## SiO2 film on the Si(001) substrate, Si atom (bonded to 1 H at 1.49 Å and 3 Si at 2.34 to 2.39 Å; 0.9 Å into the Si from the interface) in a stack
HSE06 ΔSCF results
remark: atoms' shifts narrowly missed their lab check; one small model of the interface; the frozen core made Si's shifts 12% too large in test molecules
Si 2p binding energy shift relative to the average inside the Si layer: 0.36 eV